First-principles data

## AgAlSiTe4 [I-4]
r2SCAN+rVV10 and r2SCAN results
largest shear thickness coupling k2: 0.2 %
largest clamped film e31f: 0.08 C/m²
largest harvesting figure: 0.07 GPa

## BaPt(SO4)2 [C2/m], holes
r2SCAN + spin-orbit coupling results
remark: The holes are so heavy that they may hop rather than move in bands, which the calculation assumes
Seebeck coefficient at 900 K (doping 1e+18 per cm³): 802 μV/K
Seebeck coefficient at 900 K (doping 1e+19 per cm³): 603 μV/K
Seebeck coefficient at 900 K (doping 1e+20 per cm³): 405 μV/K
Seebeck coefficient at 900 K (doping 1e+21 per cm³): 203 μV/K

## BaAl2Ti2O8 [P-3]
r2SCAN results
rms displacement along one axis at 298 K (Ba): 0.114 Å
rms displacement along one axis at 298 K (Al): 0.088 Å
rms displacement along one axis at 298 K (Ti): 0.086 Å
rms displacement along one axis at 298 K (O): 0.114 Å

## CuNb2O6 [Pbcn]
r2SCAN results
mean phonon frequency (Cu): 199 cm-1
mean phonon frequency (Nb): 247 cm-1
mean phonon frequency (O): 444 cm-1

## CoNi8 [I4/mmm]
r2SCAN results
rms displacement along one axis at 0 K (Co): 0.039 Å
rms displacement along one axis at 0 K (Ni): 0.038 Å

## Er6CoBr10 [P-1], T = 300 K
r2SCAN+rVV10 results
lattice thermal conductivity (a): 1.1 W/(m K)
lattice thermal conductivity (b): 0.88 W/(m K)
lattice thermal conductivity (c): 0.83 W/(m K)

## YBiNi2O6 [R3], T = 300 K
r2SCAN+U results
cubic forces at classical thermal displacements percent of harmonic: 16
four phonon percent of heat carrying phonons scattering: 2
tunnelling percent of conductivity: 3

## antifluorite dimagnesium plumbide
HSE06 results
electronic permittivity: 20.0
refractive index: 4.47
birefringence: 0.000
reflectance below the gap: 0.402
electronic polarisability: 16.4 Å³ per formula unit

## Sr2Pd2Al [Fdd2]
r2SCAN results
rms displacement at 298 K (Sr, a): 0.109 Å
rms displacement at 298 K (Sr, b): 0.116 Å
rms displacement at 298 K (Sr, c): 0.109 Å
rms displacement at 298 K (Pd, a): 0.115 Å
rms displacement at 298 K (Pd, b): 0.104 Å
rms displacement at 298 K (Pd, c): 0.115 Å

## Zr2Ni2AlSb [I-42d], holes
r2SCAN + spin-orbit coupling results
remark: The undoped crystal's own electrons and holes change the coefficient by 10 μV/K or more up to 10¹⁹ per cm³ at 600 K and up to 10²⁰ at 900 K, and the second set's often at heavier doping and lower temperature too. Those values, of which some even have their sign reversed, hang on the gap, and on giving electrons and holes the same relaxation time. HSE06 gives these bands a gap of 0.71 eV
Seebeck coefficient at 300 K (doping 1e+18 per cm³): 691 μV/K
Seebeck coefficient at 300 K (doping 1e+19 per cm³): 493 μV/K
Seebeck coefficient at 300 K (doping 1e+20 per cm³): 301 μV/K
Seebeck coefficient at 300 K (doping 1e+21 per cm³): 135 μV/K

## Nb2FeNiSn2 [I-42d], at 600 K
r2SCAN results
lattice thermal conductivity: 8.3 W/(m K)
isotopically pure lattice thermal conductivity: 8.4 W/(m K)
lattice thermal conductivity in 100 nm grains: 6.1 W/(m K)
lattice thermal diffusivity: 3.6 mm²/s
isochoric heat capacity: 2.31 MJ/(m³ K)
heat capacity weighted anharmonic linewidth percent of frequency: 1.3

## ScIn2CrS6 [R3]
r2SCAN and PBEsol+U results
static dielectric constant: 20.7

## MnNbO3 [P-1]
r2SCAN+U results
volume: 11.8 Å³/atom

## V2MoO8 [Cmm2], holes
r2SCAN + spin-orbit coupling results
remark: The undoped crystal's own electrons and holes change the coefficient by 10 μV/K or more up to 10¹⁸ per cm³ at 900 K, and the second set's often at heavier doping and lower temperature too. Those values hang on the gap, and on giving electrons and holes the same relaxation time. r2SCAN usually makes a gap too narrow. HSE06 gives these bands a gap of 2.12 eV
highest power factor over relaxation time (300 K): 13 ×10¹⁰ W/(m K² s)
highest power factor over relaxation time (600 K): 26 ×10¹⁰ W/(m K² s)
highest power factor over relaxation time (900 K): 38 ×10¹⁰ W/(m K² s)

## Sr5Al2As6 [Pbam]
r2SCAN+rVV10 and r2SCAN results
electron Frohlich coupling: 0.732
electron polaron binding: 18 meV
electron polaron mass: 0.42 m_e
hole Frohlich coupling: 1.13
hole polaron binding: 27 meV
hole polaron mass: 0.80 m_e

## ZnIn2SeS3 [P2/m], conduction electrons
r2SCAN + spin-orbit coupling results
highest power factor over relaxation time (with a coefficient of at least 100 microvolt per K, 300 K): 1.8 ×10¹⁰ W/(m K² s)
highest power factor over relaxation time (with a coefficient of at least 100 microvolt per K, 600 K): 23 ×10¹⁰ W/(m K² s)